Calculated properties

CaLu₂O₄ [Fd3̄m]; DFT-r2SCAN; lattice thermal conductivity in its best direction at 600 K by the Boltzmann equation in r2SCAN 6.81 W/(m K)
aluminum antimonide, temperature: 600; r2SCAN+rVV10; lattice thermal conductivity in its best direction at 600 K by the Boltzmann equation in r2SCAN 22.84 W/(m K); mean lattice thermal conductivity with one isotope of each element at 600 K by the Boltzmann equation in r2SCAN 23.18 W/(m K); share of the heat-carrying phonons' scattering that is by four-phonon collisions at 600 K by the Boltzmann equation in r2SCAN 32.7 %; free path beyond which half of the heat is carried at 600 K by the Boltzmann equation in r2SCAN 140.2 nm; lattice thermal conductivity along a at 600 K by the Boltzmann equation in r2SCAN 22.84 W/(m K); lattice thermal conductivity along b at 600 K by the Boltzmann equation in r2SCAN 22.84 W/(m K)
zircon-type yttrium orthovanadate; DFT-r2SCAN; lattice thermal conductivity in its best direction at 600 K by the Boltzmann equation in r2SCAN 5.49 W/(m K)
MgHfO3 [R-3], temperature: 600; DFT-r2SCAN; lattice thermal conductivity in its best direction at 600 K by the Boltzmann equation in r2SCAN 4.37 W/(m K); mean lattice thermal conductivity with one isotope of each element at 600 K by the Boltzmann equation in r2SCAN 4.38 W/(m K); share of the heat-carrying phonons' scattering that is by four-phonon collisions at 600 K by the Boltzmann equation in r2SCAN 9.0 %; free path beyond which half of the heat is carried at 600 K by the Boltzmann equation in r2SCAN 33.2 nm; lattice thermal conductivity along a at 600 K by the Boltzmann equation in r2SCAN 4.37 W/(m K); lattice thermal conductivity along b at 600 K by the Boltzmann equation in r2SCAN 4.37 W/(m K)
SrY2O4 [Pnma]; DFT-r2SCAN; lattice thermal conductivity in its best direction at 600 K by the Boltzmann equation in r2SCAN 3.55 W/(m K)
gallium arsenide, temperature: 600; DFT-r2SCAN; lattice thermal conductivity in its best direction at 600 K by the Boltzmann equation in r2SCAN 19.43 W/(m K); mean lattice thermal conductivity with one isotope of each element at 600 K by the Boltzmann equation in r2SCAN 19.62 W/(m K); share of the heat-carrying phonons' scattering that is by four-phonon collisions at 600 K by the Boltzmann equation in r2SCAN 18.3 %; free path beyond which half of the heat is carried at 600 K by the Boltzmann equation in r2SCAN 77.6 nm; lattice thermal conductivity along a at 600 K by the Boltzmann equation in r2SCAN 19.43 W/(m K); lattice thermal conductivity along b at 600 K by the Boltzmann equation in r2SCAN 19.43 W/(m K)
Al₅Sb₃Te₃ [Pmm2], temperature: 600; r2SCAN+rVV10; lattice thermal conductivity in its best direction at 600 K by the Boltzmann equation in r2SCAN 5.32 W/(m K); mean lattice thermal conductivity with one isotope of each element at 600 K by the Boltzmann equation in r2SCAN 3.65 W/(m K); share of the heat-carrying phonons' scattering that is by four-phonon collisions at 600 K by the Boltzmann equation in r2SCAN 27.4 %; free path beyond which half of the heat is carried at 600 K by the Boltzmann equation in r2SCAN 22.9 nm; lattice thermal conductivity along a at 600 K by the Boltzmann equation in r2SCAN 5.32 W/(m K); lattice thermal conductivity along b at 600 K by the Boltzmann equation in r2SCAN 2.41 W/(m K)
barium yttrium oxide [Pnma]; DFT-r2SCAN; lattice thermal conductivity in its best direction at 600 K by the Boltzmann equation in r2SCAN 4.29 W/(m K)